Simulation summary

| Compound | Symmetry | Case | Functional | Remark | Result |
|---|---|---|---|---|---|
| gas-phase reaction SnMe3(NiPr2) → SnHMe3 + iPrN=CMe2 | - | - | transition-state theory on PBE0-D3(BJ) | not checked against measurements | log10 k$_{uni}$ (s⁻¹) in the high-pressure limit at 200 °C -12.4; log10 k$_{uni}$ (s⁻¹) in the high-pressure limit at 300 °C -7.9; log10 k$_{uni}$ (s⁻¹) in the high-pressure limit at 400 °C -4.7 |
| a C dangling bond (backed by three Si) near the interface of SiO2 on the polar faces of 4H-SiC | - | 0.8 Å into the 4H-SiC from interface 2, the C face, (000-1), of 4H-SiC against SiO2, total charge 0, reaction: among the atoms of C• + HCl, a step that breaks Cl-H and forms Si-Cl and O-H | r2SCAN+rVV10 | one path at one site in one model; a more direct path may be much lower; not checked against measurements | energy of the transition state with respect to the neutral dangling bond plus free HCl 1.41 eV |
| clean Si-terminated Ge(001)-(2×1) | - | reaction SiH3CH3(g) → SiH2CH3* + H* (dissociative adsorption) at the two atoms of one dimer (bare Si and bare Si), 2.56 nm² surface cell | r2SCAN+rVV10 | - | length of the newly formed Si-Si bond in the product 2.34 Å; d(H-Si) of the new bond, product 1.49 Å |
| amorphous In-Ga-Zn oxide (In:Ga:Zn = 1:1:2) | - | O atom (bonded to 2 In and 2 Zn; 2.90 Å from the defect) at an O vacancy (charge 0; the missing O was bonded to 1 In, 1 Ga and 2 Zn; nearest metals Ga at 1.7 Å, Zn at 1.7 Å, In at 1.8 Å, Zn at 2.3 Å and In at 3.4 Å) | HSE06 on r2SCAN geometries | such values missed their lab check; a learned potential made the glass | ¹⁷O NMR quadrupolar coupling parameter C_Q -2.58 MHz |
| fluorine-on-oxygen substitutional defect in amorphous indium-gallium-zinc oxide (In:Ga:Zn molar ratio of 1:2:1) | - | O site originally coordinated by two Ga (1.95, 1.98 Å), one Zn (2.03 Å) and one In (2.16 Å) | DFT (r2SCAN) | a learned potential made the glass; not checked against measurements; one site in one model; in a larger cell the conduction band may take its electrons; the ion has left its site, so it's more like an interstitial near a neutral vacancy; includes a lasting rearrangement of the glass | (-/+) charge transition level below the CBM -0.96 eV |
| regular Si-O bond near the interface of SiO2 on Si(001) | - | 0.7 Å into the amorphous SiO2 from interface 1, total charge 0, reaction: among the atoms of Si-O + H2, a step that breaks H-H and forms Si-H and O-H | r2SCAN + transition-state theory with a kT/h prefactor | one path at one site in one model; a more direct path may be much lower; not checked against measurements | log10 of the ZPE-corrected forward rate constant in s⁻¹ at 125 °C -16.6; log10 of the ZPE-corrected forward rate constant in s⁻¹ at 400 °C -4.3; log10 of the backward rate constant in s⁻¹, including ZPE correction, at 125 °C 7.4; log10 of the backward rate constant in s⁻¹, including ZPE correction, at 400 °C 9.9 |
| bare NiSi(010), in the setting Pnma, whose b is the shortest axis | - | O atom (bonded to C, and to Si of the surface) of intact adsorbed acetone, coverage 0.89 per nm² | r2SCAN ΔSCF on r2SCAN+rVV10 geometries | not checked against measurements; the thin slab distorts; the surface is metastable, as it has a lower form | core-level O 1s binding-energy shift (relative to O bonded to C in gaseous acetone, after adding the adsorbate-free surface's work function) -2.15 eV; initial-state part of the O 1s shift (relative to O bonded to C in gaseous acetone, after adding the adsorbate-free surface's work function) 1.01 eV; final-state (screening) part of the O 1s shift (relative to O bonded to C in gaseous acetone, after adding the adsorbate-free surface's work function) -3.16 eV |
| c-In$_2$O$_3$ | - | sodium incorporated on the indium sublattice, indium site of C2 point symmetry, uncharged, [defect] = 1 × 10²⁶ m⁻³ | PBEsol (partly with r2SCAN force constants) + T-matrix and Boltzmann transport | the same calculation in r2SCAN missed its lab check | κ$_{lat}$(200 K) 15.4 W/(m·K); κ$_{lat}$(400 K) 7.80 W/(m·K); κ$_{lat}$(600 K) 5.46 W/(m·K) |
| W adatom on free-standing monolayer 2H-MoSe$_2$ | - | - | hybrid DFT (HSE06) | the same atoms are lower as another defect; such values missed their lab check | (-/0) charge transition level above the VBM 1.50 eV; (-/0) charge transition level below the CBM 0.47 eV; (0/-1) transition level referenced to vacuum -4.22 eV |
| amorphous GaZnO_x (Ga/Zn = 2/1) | - | Ga atom (bonded to 5 O; 3.57 Å from the defect) at interstitial H (charge -1; as a hydroxyl; nearest metals Ga at 2.5 Å, Ga at 2.5 Å, Zn at 2.9 Å, Ga at 3.0 Å and Ga at 3.2 Å) | HSE06 on r2SCAN geometries | such values missed their lab check; a learned potential made the glass; metals trap two of the electrons, and in HSE06 such forms are almost never as stable as charge +1; includes a lasting rearrangement of the glass | ⁷¹Ga quadrupolar coupling constant C_Q 16.5 MHz |
| wurtzite GaN | P63mc | interstitial F, charge -1 | DFT (r2SCAN) | such values missed their lab check, which had only other elements | initial-state Ga 2p core-level shift (CLS) in binding energy vs. pristine bulk, mean over 3 atoms 2.0 Å from the defect centre -0.59 eV; initial-state Ga 2p core-level shift (CLS) in binding energy vs. pristine bulk, mean over 3 atoms 2.6 Å from the defect centre -0.36 eV; initial-state Ga 2p core-level shift (CLS) in binding energy vs. pristine bulk, mean over 3 atoms 3.8 Å from the defect centre -0.43 eV |
| free-standing (112) slab of tetragonal (P42/nmc) ZrO$_2$ with 8 cation layers | - | hkl in the 3.6 × 3.6 × 5.2 Å cell setting, 3 HCl/37 Å² adsorbed on each face | one-shot HSE06 on r2SCAN+rVV10 orbitals and geometries | not checked against measurements; it may have no barrier to the lower form; sensitive to the arrangement of H; only metastable; the k-mesh can miss a band edge | χ (bulk CBM, two-surface average) 3.71 eV |
| aqueous cleavage of the Si-O bond of SiF3-OSO2OH (a cluster model of SiO2 in sulfuric acid) by acid hydrolysis with H3O⁺ | - | microsolvated by 3 extra waters, 1 mol/L etchant, associative route | LC-ωPBE-D3(BJ)/SMD//B3LYP-D4 | this method missed its lab check; probably too high, as the hydronium must stay beside the bond | Gibbs free energy of the reactant complex relative to the separated reactants at 25 °C -6.0 kJ/mol; G(TS1) − G(separated reactants) for Si–O formation at 25 °C 16.5 kJ/mol; Gibbs free energy of the first intermediate (adduct) relative to the separated reactants at 25 °C 11.5 kJ/mol; Gibbs energy ΔG of the 2nd intermediate (addition complex) relative to the infinitely separated reactants at 25 °C -8.0 kJ/mol; free-energy change from the separated reactants to the third transition state at 25 °C (breaking of the Si-O bond and transfer of 2 H) 13.8 kJ/mol; Gibbs free energy of the third intermediate (adduct) relative to the separated reactants at 25 °C 6.0 kJ/mol |
| aqueous-phase [Zn(HO$_2$)$_3$(H$_2$O)$_2$]− | - | trigonal bipyramidal, singlet, ligand bound by 3 O, protonated at O ×3; ligand, in any protonation state: peroxide | B3LYP-D4/C-PCM with no outer waters | - | highest vibrational wavenumber in the harmonic approximation 3805 cm^-1 |
| beta-Si$_3$N$_4$ | - | carbon incorporated on the silicon sublattice, charge -1, spin 1/2, about C1 symmetry, nucleus: Si with 4 N at 1.72 to 1.79 Å, 3.0 Å from the atom with the most spin | DD-PBE0 on HSE06 geometries | this charge is never the stable one; the isotropic part lacks core polarization | ²⁹Si Fermi contact term -65.3 MHz; ²⁹Si anisotropic hyperfine parameter b (with A∥ = a + 2b) -3.94 MHz |
| gas-phase reaction Al(N(CH3)2)2(Me-amd) → Al(CH3NCH2)(N(CH3)2)(Me-amd) + H | - | Me-amd: N,N'-dimethylacetamidinate | r2SCAN-D4//PBE0-D3(BJ) | not checked against measurements | reaction enthalpy at 298 K 351.5 kJ/mol |
| Al(N(CH$_3$)$_2$)2F* → Al(N(CH$_3$)$_2$)2* + F* on the Al/Ir-terminated IrAl(110) surface | - | - | r2SCAN+rVV10//rev-vdW-DF2 | the same calculation in rev-vdW-DF2 missed its lab check | forward barrier E$_a$,fwd, referenced to the adsorbed reactant 1.16 eV; energy of the activated complex relative to the reactant in the gas phase -2.05 eV |
| reaction Ni(EtCp)2* + O* → Ni(cyclo[C(CHCH3)CHCHCHCH])(EtCp)* + OH* on Ni(111) | - | - | harmonic transition-state theory on optB88-vdW//rev-vdW-DF2 | the same calculation in rev-vdW-DF2 missed its lab check on barriers; the barrier may be too low, as DFT didn't follow the whole path | log10(k$_f$/s⁻¹) at 200 °C, per site at unit coverages 4.0; log10(k$_f$/s⁻¹) at 300 °C, per site at unit coverages 5.5; log10(k$_f$/s⁻¹) at 400 °C, per site at unit coverages 6.6; log10 of the backward rate constant in site⁻¹ s⁻¹ at 300 °C and unit coverages -5.9 |
| Co(CH$_3$N(CH$_3$)CH$_2$CHN(CH$_3$)CH$_3$)Cl$_2$* dissociation to CoCl$_2$* and CH$_3$N(CH$_3$)CH$_2$CHN(CH$_3$)CH$_3$* on Si-terminated CoSi$_2$(111) | - | - | r2SCAN+rVV10//rev-vdW-DF2 | the same calculation in rev-vdW-DF2 missed its lab check; a bond is so stretched that an adsorbate may be little more than its pieces; the barrier may be far too high, as the path may not begin at the reactant's lowest pose; no saddle was found on the path | forward barrier on the proposed reaction coordinate, measured from the adsorbed reactant 0.92 eV |
| clean (0001) facet of Ru | - | reaction Si(nPr)(OMe)3 → C6H15O3Si* + H* (by C-H scission; Si(nPr)(OMe)3 = trimethoxy(propyl)silane), 1.01 nm² supercell | optB88-vdW//r2SCAN+rVV10 | not checked against measurements | ΔE$_r$ for forming the adsorbed products from the non-interacting reactants, with the surface annealed -1.79 eV |
| gas-phase dissociative ionization e⁻ + SnMe2(vinyl) → SnMe2 + C2H3⁺ + 2 e⁻ | - | - | PBE0-D3(BJ)//ωB97X-D3(BJ) | not checked against measurements | thermochemical reaction threshold ΔE(0 K) 10.73 eV |
| a single Zn adatom on one layer of pseudomorphic Zn on Cu(111) | - | - | r2SCAN+rVV10 | not checked against measurements; the added element's arrangement is assumed | lowest-barrier direction's hop activation energy 0.024 eV |
| a-InGaZnO (In:Ga:Zn = 5:1:6) | - | O atom (neighbours Zn at 1.93 Å (which has 4 O), Zn at 1.95 Å (3 O), In at 2.06 Å (4 O); 3.0 Å from the defect) at an O vacancy holding one H (charge -1; as H on metal; the missing O was bonded to 1 In, 1 Ga and 1 Zn; nearest metals Ga at 1.8 Å, Zn at 2.1 Å, In at 2.7 Å, In at 3.0 Å and Zn at 3.0 Å) | DFT (r2SCAN) | not checked against measurements; a learned potential made the glass; it may ionize in a larger cell; metals trap two of the electrons, and in HSE06 such forms are almost never as stable as charge +1; includes a lasting rearrangement of the glass; without the cell's charged background, about 0.2 eV higher per unit of positive charge; with the core hole its sign may differ | ΔE$_B$(O 1s, initial state) with respect to the pristine-film O average 0.26 eV; ΔE$_B$(O 1s, initial state) with respect to the same site in the defect-free cell 0.19 eV |
| Ti(NH)I$_3$(ad) → Ti(HI)NI$_2$(ad) on TiN(100) (N/Ti-terminated) | - | - | RPBE//rev-vdW-DF2 | - | forward barrier E$_a$,fwd, referenced to the adsorbed reactant 2.47 eV |